DFT results

ωB97M-V//ωB97X-D3(BJ) run on gaseous HfOCl, name: chlorooxohafnium finished: Hf 6s contribution to the hole orbital after ionisation without geometry relaxation = 63 %, Hf 5d contribution to the hole orbital after ionisation without geometry relaxation = 23 %, fraction of the vertically ionized orbital outside the occupied free-atom shells = 10 %, RMS radius of the vertically ionized orbital = 1.8 Å
PBEsol (partly with r2SCAN force constants) + T-matrix and Boltzmann transport run on 4H-SiC in P63mc, interstitial B, 4H polytype, charge +1, no free-carrier scattering, averaged over directions (remark: the same calculation in r2SCAN missed its lab check on dopants that give free carriers; the defect's scattering is probably a little low; from a small supercell, whose images affect the defect strongly) finished: lattice thermal conductivity κ_L (300 K, 1e17 defects/cm³) = 425 W/m·K, lattice thermal conductivity (LTC) with 1 × 10^18 defects/cm^3 at T = 300 K = 421 W/m·K, phonon thermal conductivity at 300 K and a defect density of 1 × 10¹⁹ cm⁻³ = 387 W/m·K, lattice thermal conductivity at 300 K for a defect concentration of 1 × 10²⁰ cm⁻³ = 267 W/m·K, κ_lat(300 K) at a defect concentration of 1×10²¹ cm⁻³ = 137 W/m·K
HSE06 on r2SCAN geometries run on a-In2O3, In atom (bonded to 4 O and 1 H; to 4 O without the defect; 1.99 Å from the defect) at interstitial H (charge -1; as H on metal; nearest metals In at 1.8 Å, In at 2.0 Å, In at 2.8 Å, In at 3.2 Å and In at 3.3 Å) (remark: such values missed their lab check, which had only other elements; a learned potential made the glass; usually not the lowest form at this charge) finished: C_Q(¹¹⁵In) = 176 MHz
LAK run on MnP-type RhSb, after r2SCAN structural relaxation, unit cell with b < a < c finished: ballistic-limit conductance per cross-sectional area, current crossing the (001) plane = 0.354 ×10¹⁵ S/m², ballistic-limit conductance per cross-sectional area, current crossing the (100) plane = 0.340 ×10¹⁵ S/m², ballistic-limit conductance per cross-sectional area, current crossing the (010) plane = 0.371 ×10¹⁵ S/m², ballistic-limit conductance per cross-sectional area, current crossing the (110) plane = 0.373 ×10¹⁵ S/m², ballistic-limit conductance per cross-sectional area, current crossing the (101) plane = 0.368 ×10¹⁵ S/m², ballistic-limit conductance per cross-sectional area, current crossing the (011) plane = 0.378 ×10¹⁵ S/m²
rev-vdW-DF2 run on CH2C(O)CHCC adsorbed on Ru(10-11) (remark: this method missed its lab check) finished: formation energy relative to CH4(g), H2O(g) and H2(g) = 4.28 eV
r2SCAN-D4//ωB97X-D3(BJ) run on gas-phase ion-pair formation e⁻ + Ta(OMe)5 → Ta(OMe)4⁺ + OCH3⁻ + e⁻ (remark: not checked against measurements) finished: reaction threshold energy from thermochemistry at 0 K = 7.40 eV
PBE0-D3(BJ) on r2SCAN+rVV10 geometries run on fluorosilicate glass (SiOF) with 7% F (modelled as Si36F8O68), reaction Si-O + HF → Si-F + H-O of one molecule with one Si-O bond, at one 1.63 Å bond picked as typical, with the attacked Si bonded to 4 O, and the leaving O to 2 Si at an angle of 130° to the bond (remark: not checked against measurements; the glass is a bond-switching model) finished: energy of the unreacted molecule adjacent to the bond vs. the isolated molecule and guest-free glass = 0.18 eV
GGA-PBEsol run on Ni self-interstitial diffusion along the Σ3 (112)[1-10] symmetric tilt GB in CsCl-type NiAl (remark: not checked against measurements) finished: ΔE_seg (reference: same defect in bulk NiAl, negative = segregation favored) = -1.17 eV
B2GP-PLYP-D3(BJ)//ωB97X-D3(BJ) run on gas-phase ion-pair formation e⁻ + SiMe3(OPh) → SiMe2(OPh)⁺ + CH3⁻ + e⁻ (remark: not checked against measurements) finished: reaction threshold energy from thermochemistry at 0 K = 9.95 eV
r2SCAN+rVV10 + SOC run on free-standing 1T-HfSe2 ML with O2 in place of one Se atom (remark: the same atoms are lower as another defect; an unsure charge correction; such values missed their lab check) finished: trap level E_t − E_v (2+/0) = -0.70 eV, trap depth E_c − E_t (2+/0) = 1.48 eV, (+2/0) charge transition level relative to the vacuum level = -6.42 eV
RPBE run on Ta cluster with 2 atoms on Co(0001), lowest total energy among the structures sampled, no cluster-surface reaction (remark: the same calculation in r2SCAN+rVV10 missed its lab check) finished: energy gain per atom on clustering of isolated adatoms (positive if clustering is favorable) = 0.00 eV, E_(N−1) + E_1 − E_N (adsorbed clusters and isolated adatom) = 0.00 eV, energy per metal atom referenced to the bulk phase of the metal = 1.47 eV, average energy per atom needed to remove all atoms of the cluster from the surface to vacuum as free atoms = 6.01 eV
ωB97M-V//ωB97X-D3(BJ) run on the gas-phase dissociation tBuOH⁺ → (CH3)2COH⁺ + CH3, parent molecule: tert-butanol (remark: not checked against measurements) finished: D(0 K) = 0.06 eV
HSE06+D3(BJ)//r2SCAN+rVV10 run on Pt4/MoS2 monolayer, freestanding, with 1 in 16 top S atoms vacant, unreacted with the surface (remark: the same calculation in r2SCAN+rVV10 missed its lab check; the flat form isn't level) finished: energy of the heaped or upright form less the flat-lying form = -0.63 eV
HSE run on low-density amorphous InGaZnO4 (5.53 g/cm³) with one O atom replaced by F, where the host O had bonds of 1.83, 1.98, 2.16 and 2.49 Å to Ga, Zn, In and Zn, respectively (remark: a learned potential made the glass; not checked against measurements; one site in one model; in a larger cell the conduction band may take its electrons) finished: trap depth E_c − E_t (+/-) = -0.59 eV
harmonic transition-state theory on optB88-vdW//rev-vdW-DF2 run on the reaction RhCp(CO)2* → Rh(cyclo[CCHCHCHCH])(CO)2* + H* on Rh(111) precovered with 12.7 H per nm², 1.57 nm² cell (remark: the same calculation in rev-vdW-DF2 missed its lab check on clean surfaces' barriers; may be too fast, as any rise to the separated fragments isn't counted) finished: log10 of the forward rate coefficient in s⁻¹ at 200 °C = 0.3, log10 of the forward rate coefficient in s⁻¹ at 300 °C = 2.5, log10 of the forward rate coefficient in s⁻¹ at 400 °C = 4.1, log10 of the unblocked reaction probability per gas-surface encounter at 300 °C (no blocking by the layer) = 0.0
r2SCAN+rVV10 run on a 2-atom In cluster on bare ZrN(100), lowest flat-lying form finished: shortest intracluster In–In distance = 3.11 Å, minimum distance to surface N atoms = 2.37 Å, cluster net charge from Bader analysis = -0.66 e, net spin magnetisation of the cluster by Hirshfeld partitioning = 0.0 Bohr magnetons, cluster adhesion energy referenced to the unrelaxed gas-phase cluster in its supported shape (positive means bound) = 4.30 eV